Simulation summary

- CdPd2 (C2/m, monoclinic): optB86b-vdW density of states within about 0.2 eV of the Fermi level 0.414 states/eV per atom
- A15 Mo3Pt (Pm-3n, cubic), at 10 GPa: DFT (PBEsol) density of states within about 0.2 eV of the Fermi level 0.963 states/eV per atom
- Fe4RuTi5 (P4/mmm, tetragonal), +0.8% uniaxial strain along [110]: BEEF-vdW density of states within about 0.2 eV of the Fermi level 0.335 states/eV per atom, energy relative to the unstrained cell 0.498 meV/atom, uniaxial stress, positive in tension 1.861 GPa
- AgCu (P4/mmm, tetragonal), +2% uniaxial strain along [100]: AM05 density of states within about 0.2 eV of the Fermi level 0.288 states/eV per atom, mean Fermi velocity 11.79 10⁵ m/s
- Au2CeSn2 (I4/mmm, tetragonal): DFT-LDA (remark: doubtful) density of states within about 0.2 eV of the Fermi level 2.812 states/eV per atom, largest spin moment on one atom 0.851 μB
- Cd3GeTe4 (Pm-3m): rSCAN density of states within about 0.2 eV of the Fermi level 0.278 states/eV per atom
- AuCu2GaSc4 (R-3m, rhombohedral): DFT (PBEsol) density of states within about 0.2 eV of the Fermi level 0.770 states/eV per atom, shear modulus (Hill average) 42.68 GPa, Young's modulus (Hill average) 112.2 GPa, elastic constant C11 169.9 GPa, elastic constant C12 71.29 GPa, elastic constant C13 60.53 GPa
- gray arsenic (R-3m, rhombohedral), +4.5% uniaxial strain along [11-20], other dimensions held: rVV10 density of states within about 0.2 eV of the Fermi level 0.116 states/eV per atom, energy relative to the unstrained cell 15.75 meV/atom, uniaxial stress, positive in tension 4.547 GPa
- Au3Cu4In2 (C2/m, monoclinic): r2SCAN meta-GGA density of states within about 0.2 eV of the Fermi level 0.276 states/eV per atom
- AgBr5ClCs2Ge (I4mm, tetragonal), on the lattice of Cs2AgPbBr5Cl: r2SCAN meta-GGA density of states within about 0.2 eV of the Fermi level 0.167 states/eV per atom, elastic constant C11 26.07 GPa, elastic constant C12 7.47 GPa, elastic constant C13 9.30 GPa, elastic constant C33 -4.35 GPa, elastic constant C44 9.81 GPa
- In2Ti5 (C2/m, monoclinic): DFT (PBEsol) density of states within about 0.2 eV of the Fermi level 1.051 states/eV per atom
- CsCl-type InRh, +1% biaxial strain in the (110) plane: OFR2 density of states within about 0.2 eV of the Fermi level 0.587 states/eV per atom, mean Fermi velocity 3.860 10⁵ m/s, energy relative to the unstrained cell 1.864 meV/atom, mean in-plane stress, positive in tension 2.105 GPa
- NiRu3 (Imm2, orthorhombic): HSE03 density of states within about 0.2 eV of the Fermi level 0.736 states/eV per atom, mean Fermi velocity 4.618 10⁵ m/s, shear modulus (Hill average) 151.2 GPa, Young's modulus (Hill average) 391.8 GPa, Poisson's ratio (Hill average) 0.295, longitudinal speed of sound in a polycrystal 6.622 km/s
- Hf3OP (Cmcm, orthorhombic): HISS density of states within about 0.2 eV of the Fermi level 0.360 states/eV per atom
- fcc nickel, -0.75% uniaxial strain along [111]: vdW-DF-cx density of states within about 0.2 eV of the Fermi level 1.692 states/eV per atom, mean Fermi velocity 2.822 10⁵ m/s, spin polarisation near the Fermi level -79.93 %, largest spin moment on one atom 0.616 μB, energy relative to the unstrained cell 0.624 meV/atom, uniaxial stress, positive in tension -2.585 GPa; vs experiment: unstrained Ni (fcc, Fm-3m): ordered moment 0.6 μB (for Ni, 0 K, neutron diffraction)
- AlB2-type yttrium disilicide, +1% uniaxial strain along [0001]: DFT-LDA density of states within about 0.2 eV of the Fermi level 0.575 states/eV per atom, mean Fermi velocity 7.079 10⁵ m/s
- CuPt3Sn4Sr2 (P-4m2, tetragonal): SOGGA density of states within about 0.2 eV of the Fermi level 0.425 states/eV per atom
- PtTe2 (P-3m1), -2% biaxial strain in the (0001) plane: revTPSS (remark: doubtful: it relaxed to a cell whose proportions differ from the given one's by over 8%) density of states within about 0.2 eV of the Fermi level 0.435 states/eV per atom, mean Fermi velocity 5.402 10⁵ m/s, energy relative to the unstrained cell 9.853 meV/atom, mean in-plane stress, positive in tension -3.181 GPa
- SrAuZnAs2 (I-4m2): DFT (PBEsol) density of states within about 0.2 eV of the Fermi level 0.322 states/eV per atom
- Hf2ZrSe4Te2 (Cm), at 2 GPa: rev-vdW-DF2 density of states within about 0.2 eV of the Fermi level 0.214 states/eV per atom
- CuLaPb (P63mc, hexagonal): r2SCAN meta-GGA density of states within about 0.2 eV of the Fermi level 0.193 states/eV per atom
- Ag6Cu (R-3, rhombohedral): LDA (VWN) density of states within about 0.2 eV of the Fermi level 0.270 states/eV per atom
- CoIr3 (I4/mmm, tetragonal), -2% uniaxial strain along [001]: DFT-LDA density of states within about 0.2 eV of the Fermi level 1.246 states/eV per atom, mean Fermi velocity 4.118 10⁵ m/s, largest spin moment on one atom 0.000 μB
- ordered Ga0.6Al0.4P0.2Sb0.8 (R3m, rhombohedral), -3.6% uniaxial strain along [11-20], other dimensions held: DFT (PBEsol) density of states within about 0.2 eV of the Fermi level 0.026 states/eV per atom, energy relative to the unstrained cell 11.80 meV/atom, uniaxial stress, positive in tension -3.929 GPa
- B2 AlPd (Pm-3m, cubic), +1.6% biaxial strain in the (001) plane, other dimensions held: DFT (PBEsol) density of states within about 0.2 eV of the Fermi level 0.322 states/eV per atom, mean Fermi velocity 10.40 10⁵ m/s, energy relative to the unstrained cell 7.406 meV/atom, mean in-plane stress, positive in tension 5.183 GPa
- Co2HfMoSi4 (Pmmm, orthorhombic): vdW-DF-cx density of states within about 0.2 eV of the Fermi level 0.567 states/eV per atom
- Ge3C2 (I-4m2), at 6 GPa: r²SCAN+rVV10 density of states within about 0.2 eV of the Fermi level 0.298 states/eV per atom
- Nb2CoIr (Pmn21), -4.5% biaxial strain in the (010) plane: MS-B86bl density of states within about 0.2 eV of the Fermi level 0.655 states/eV per atom
- TiTaCo2Al4 (Pmm2), +1.5% biaxial strain in the (010) plane: r2SCAN meta-GGA density of states within about 0.2 eV of the Fermi level 0.404 states/eV per atom, energy relative to the unstrained cell 5.413 meV/atom, mean in-plane stress, positive in tension 3.978 GPa
- Cu4HfMg (F-43m, cubic): HSE06 hybrid DFT density of states within about 0.2 eV of the Fermi level 0.246 states/eV per atom
- HgSeSnTe (R3m, rhombohedral): rVV10 density of states within about 0.2 eV of the Fermi level 0.432 states/eV per atom, mean Fermi velocity 6.853 10⁵ m/s
- Co2Ge2Ni (P4/mbm, tetragonal), at 5 GPa: LAK density of states within about 0.2 eV of the Fermi level 0.654 states/eV per atom